compound & symmetry & system & functional & D(E) averaged from about 0.4 eV below to about 0.4 eV above E$_F$ [states/eV per atom] \\
\hline
LaPd4P2 & P42/mnm & neutral N interstitial, 28-atom cell & PBEsol & 0.543 \\